[r²SCAN+rVV10] Cu2CdSnTe2Se2 [Fmm2], (010) surface: E_surf = 0.49 J m-2